Simulation summary

Cr3 Hf4 N7 (#12); AM05 (remark: doubtful: it includes the strain energy of another functional's geometry); formation enthalpy: -1.22 eV atom⁻¹
Ga2 In1 P3 (#156); PET-OMAD-S (machine-learned potential); formation enthalpy: -0.31 eV atom⁻¹